{"formula": "tetragonal La6YSe8", "sg": "I4/mmm", "case": "neutral La vacancy, 30-atom cell, from the pure elements", "xc": "vdW-DF", "remark": "doubtful: it includes the strain energy of another functional's geometry", "energy of formation [eV]": 1.62}
{"formula": "monoclinic ordered MoS1.5Te0.5", "sg": "C2/m", "case": "neutral Mo-on-Te antisite, 24-atom cell, from the pure elements", "xc": "optB86b-vdW", "remark": "doubtful: it includes the strain energy of another functional's geometry", "energy of formation [eV]": 4.25}
{"formula": "orthorhombic BaHgSnS4", "sg": "Ama2", "case": "neutral Sn-on-Hg antisite, 28-atom cell, from the pure elements", "xc": "r2SCAN+D3(BJ)-ATM", "energy of formation [eV]": 0.05}
{"formula": "triclinic ordered Ge2.5Si1.5C3", "sg": "P1", "case": "neutral Ge interstitial, 28-atom cell, from the pure elements", "xc": "PBEsol+D3(BJ)", "remark": "doubtful: it includes the strain energy of another functional's geometry", "energy of formation [eV]": 3.49}
{"formula": "Cd2Zn4S5Se", "sg": "Cm", "case": "neutral Se interstitial, 36-atom cell, from the pure elements", "xc": "r2SCAN meta-GGA", "energy of formation [eV]": 1.90}
{"formula": "monoclinic Ba2LuInSe5", "sg": "P2_1", "case": "neutral Lu-on-Ba antisite (site 2 of 2), 36-atom cell, from the pure elements", "xc": "r2SCAN+D3(BJ)", "energy of formation [eV]": 2.08}
{"formula": "orthorhombic TaW3S4Se4", "sg": "Imm2", "case": "neutral Se-on-S antisite (next to 1 Ta and 2 W), 24-atom cell, from the pure elements", "xc": "r2SCAN+D3(BJ)", "energy of formation [eV]": 0.57}
{"formula": "rhombohedral Au2CuZn4", "sg": "R-3m", "case": "neutral Cu-on-Zn antisite (13-fold site), 28-atom cell, from the pure elements", "xc": "OFR2", "remark": "doubtful: it includes the strain energy of another functional's geometry", "energy of formation [eV]": 0.32}
{"formula": "Ca4Mg3H14", "sg": "P31m", "case": "neutral Ca vacancy (site 2 of 2), 63-atom cell, from the pure elements", "xc": "DFT-LDA", "remark": "doubtful: it includes the strain energy of another functional's geometry", "energy of formation [eV]": 6.53}
{"formula": "monoclinic PdAgS4", "sg": "P2/c", "case": "neutral S-on-Pd antisite, 24-atom cell, from the pure elements", "xc": "HSE06 hybrid DFT", "remark": "doubtful: it includes the strain energy of another functional's geometry", "energy of formation [eV]": 2.04}
{"formula": "ScHf2NbO8", "sg": "I-4", "case": "neutral Sc-on-Hf antisite (8-fold site), 24-atom cell, from the pure elements", "xc": "r2SCAN+D3(BJ)-ATM", "energy of formation [eV]": 2.95}
{"formula": "Zr4Sn2CN", "sg": "P-3m1", "case": "neutral Zr vacancy (next to 3 N), 32-atom cell, from the pure elements", "xc": "BLYP", "remark": "doubtful: it includes the strain energy of another functional's geometry", "energy of formation [eV]": 1.59}
{"formula": "tetragonal Zr2Nb2Pd", "sg": "I4/mmm", "case": "neutral Zr vacancy, 25-atom cell, from the pure elements", "xc": "HSE06 hybrid DFT", "remark": "doubtful: it includes the strain energy of another functional's geometry", "energy of formation [eV]": 3.14}
{"formula": "cubic MnIrCoAl", "sg": "F-43m", "case": "neutral Al vacancy, 32-atom cell, from the pure elements", "xc": "HSE06 hybrid DFT", "remark": "doubtful: it includes the strain energy of another functional's geometry", "energy of formation [eV]": 4.74}
{"formula": "tetragonal AgCu2SnSe4", "sg": "I-42m", "case": "neutral Sn-on-Se antisite, 32-atom cell, from the pure elements", "xc": "r2SCAN+rVV10", "remark": "doubtful: it includes the strain energy of another functional's geometry", "energy of formation [eV]": 1.02}
{"formula": "Sc3PTe", "sg": "P-1", "case": "neutral Sc vacancy (site 1 of 3), 30-atom cell, from the pure elements", "xc": "GGA-PBEsol", "energy of formation [eV]": 1.72}
{"formula": "monoclinic ordered Ga0.75Al0.25P0.5As0.5", "sg": "Pm", "case": "neutral Al-on-Ga antisite (site 2 of 3), 32-atom cell, from the pure elements", "xc": "GGA-PBEsol", "energy of formation [eV]": -0.26}
{"formula": "TiMoC", "sg": "R3m", "case": "neutral C vacancy (site 2 of 2), 24-atom cell, from the pure elements", "xc": "r2SCAN meta-GGA", "energy of formation [eV]": 1.95}
{"formula": "tetragonal La2Cu3ZnAl4", "sg": "P-4m2", "case": "neutral Al-on-La antisite, 30-atom cell, from the pure elements", "xc": "rMS-RPBEl", "remark": "doubtful: it includes the strain energy of another functional's geometry", "energy of formation [eV]": 3.13}
{"formula": "hexagonal TiMo3Te8", "sg": "P-6m2", "case": "neutral Te vacancy (site 1 of 4), 36-atom cell, from the pure elements", "xc": "PET-OMAD-S (machine-learned potential)", "remark": "doubtful: it includes the strain energy of another functional's geometry", "energy of formation [eV]": 2.26}
{"formula": "Au4Ag7Sb", "sg": "C2/m", "case": "neutral Ag vacancy (site 2 of 4), 36-atom cell, from the pure elements", "xc": "GGA-PBEsol", "energy of formation [eV]": 0.79}
{"formula": "rhombohedral ordered TiPtGe0.5Si0.5", "sg": "R3m", "case": "neutral Ge vacancy (site 2 of 2), 48-atom cell, from the pure elements", "xc": "r2SCAN+D3(BJ)-ATM", "remark": "doubtful: it includes the strain energy of another functional's geometry", "energy of formation [eV]": 4.26}
{"formula": "rhombohedral W3Mo3RuIr", "sg": "R3", "case": "neutral Ru-on-Ir antisite, 32-atom cell, from the pure elements", "xc": "r2SCAN+SOC", "energy of formation [eV]": 0.56}
{"formula": "Ni9InSn2", "sg": "P4/mmm", "case": "neutral In vacancy, 48-atom cell, from the pure elements", "xc": "r2SCAN meta-GGA", "energy of formation [eV]": 2.71}